Simulation summary

Q: What does DFT-PBE give for MnHfTaO$_{6}$ in Fdd2?
A: The volume is 13.2 Å³ per atom.

Q: What does DFT-PBEsol give for Na$_{2}$Mn$_{2}$Si$_{2}$O$_{7}$ in C2?
A: The density is 3.15 g/cm³.

Q: What does DFT-r2SCAN give for LiAgHgO$_{2}$ in Cc?
A: The net magnetic moment is 0.00 μB per atom.

Task: estimate the DFT-r2SCAN result for TlYTe$_{2}$ in R$\bar{3}$m.
Answer: volume 35.0 Å³ per atom